| compound | space group | case | functional | remark | result |
|---|---|---|---|---|---|
| monoclinic IGZO (InGaZnO4) | P2/m | Sb-for-Ga substitution, Ga and Zn ordered in rows, charge +1, spin 1/2, about Cs symmetry, nucleus: Zn with 4 O at 1.95 to 2.03 Å, 3.25 Å from the atom with the most spin, mean of 2 alike | DD-PBE0 on HSE06 geometries | this charge is never the stable one | ⁶⁷Zn quadrupolar coupling constant C_Q 11.0 MHz; atomic spin population (Voronoi partitioning) 0.013 electrons |
| In-Ga-Zn oxide (amorphous, 2:3:1 metal atomic ratio) | - | In atom (bonded to 6 O; to 5 O without the defect; 3.56 Å from the defect) at an O vacancy holding one H (charge -1; as H on metal; the missing O was bonded to 2 In, 1 Ga and 1 Zn; nearest metals In at 1.5 Å, In at 1.8 Å, In at 2.6 Å, In at 2.8 Å and Ga at 3.4 Å) | HSE06 on r2SCAN geometries | such values missed their lab check, which had only other elements; a learned potential made the glass; metals trap two of the electrons, and in HSE06 such forms are almost never as stable as charge +1 | ¹¹⁵In quadrupolar coupling constant C_Q 179 MHz |
| H interstitial in amorphous Ga-Zn-O (Ga:Zn = 5:1) | - | mean over samples | HSE06 (relaxed in HSE06) + transition-state theory with r2SCAN prefactors | a learned potential made the glass; the activation energy is too high, to judge by measurements | base-10 logarithm of the defect diffusivity in cm²/s at 100 °C in the +1 charge state -19.3; base-10 logarithm of the defect diffusivity in cm²/s at 200 °C in the +1 charge state -15.5; base-10 logarithm of the defect diffusivity in cm²/s at 300 °C in the +1 charge state -13.0; base-10 logarithm of the defect diffusivity in cm²/s at 400 °C in the +1 charge state -11.3 |
| isolated neutral P–Lu atom pair | - | lowest electronic state found, head-on collision, by centre-of-mass energy | scalar-relativistic PBE0 | not checked against measurements | minimum interatomic separation R_min in a collision at 1 eV 1.803 Å; minimum interatomic separation R_min in a collision at 3 eV 1.721 Å; minimum interatomic separation R_min in a collision at 10 eV 1.545 Å; minimum interatomic separation R_min in a collision at 30 eV 1.306 Å; minimum interatomic separation R_min in a collision at 100 eV 1.039 Å; minimum interatomic separation R_min in a collision at 300 eV 0.798 Å |
| C | Fd-3m | O on C's site next to a vacancy of C, charge -1, spin 3/2, about Cs symmetry, nucleus: O with 2 C at 1.42 Å, part of the defect, 2.05 Å from the atom with the most spin | r2SCAN on HSE06 geometries | the ground state is unsure | ¹⁷O quadrupole coupling constant -12.0 MHz; atomic spin population (Voronoi partitioning) 0.130 electrons |
| substitutional nitrogen impurity (N_O) in an amorphous oxide of In and Zn in the atomic ratio 2:1 | - | at an O site originally bonded to In at 2.09 Å, In at 2.22 Å, In at 2.25 Å, Zn at 2.47 Å | DFT (r2SCAN) | a learned potential made the glass; not checked against measurements, and a related check on crystals missed; one site in one model; includes a lasting rearrangement of the glass | V_O filling energy per ½N2 (charge 0 vacant, -1 occupied, ε_F at the CBM, negative if energy is released) 0.97 eV; V_O filling energy per ½N2 (charge +2 vacant, -1 occupied, ε_F at the CBM, negative if energy is released) 2.80 eV |
| CH3CHC(C)O(a) → CH2CHC(C)O(a) + H(a) on the Ru(10-15) facet | - | - | rev-vdW-DF2 | - | transition-state C–H bond length for the bond being broken 1.62 Å; absolute value of the transition-state imaginary frequency, frozen slab 868 cm-1; Q_ads^TS (Bader, net) -0.97 e; ZPVE correction to the forward barrier height -0.14 eV |
| clean (110) surface of tungsten | - | reaction Mo(CO)6 → Mo(CO)5* + CO* at a full inhibitor layer of benzotriazole (bound by benzotriazole → C6H5N3*; 2.0 per nm²), 1.48 nm² cell, gas at 10 Pa | transition-state theory on rev-vdW-DF2//r2SCAN+rVV10 | not checked against measurements; from a constrained structure, not a true saddle; with estimated vibrations | log k_b (base 10, backward reaction, s⁻¹) at 250 °C 5.3; log10 of the site-normalized forward reaction rate in s⁻¹ at 250 °C, treating the reaction as irreversible 4.1 |
| reaction Ta(N(CH3)2)5(g) + 3/2 [Al(N(CH3)2)3]2(g) → Al3Ta(s) + 9/2 HN(CH3)2(g) + 19/2 CH3NCH2(g) + 5/2 H2(g) | - | - | ωB97M(2) with measured sublimation enthalpies and rev-vdW-DF2's formation energy of the solid | the same calculation in ωB97M-V missed its lab check | Δ_rH(298 K) 16.34 eV |
| Si(111), with one F on each top Si atom | - | etch step (*Si)3Si• + SF6(g) → (*Si)3SiF + SF5(g) (the dangling bond taking F from SF6), 1.15 nm² cell | r2SCAN+rVV10 | - | r(Si-F) at the TS, bond formed 2.16 Å; fluorine-sulfur distance in the transition-state geometry, for the bond that breaks 1.80 Å; ν_imag of the transition state (lower bound) 515 cm-1 |
| Nb | Im-3m | free-standing 1.83 nm thick (100) film, 11 atomic layers | RPBE on rescaled r2SCAN geometries | this method missed its lab check on elements' work functions | electron work function 3.38 eV |
| distorted-rutile niobium dioxide | I41/a | S-for-O substitution, on the 16f site with 3 Nb neighbours at a mean 2.04 Å | DFT (r2SCAN) | this charge state isn't settled | QTAIM charge of the S atom with the defect in the +2 charge state -0.92 e |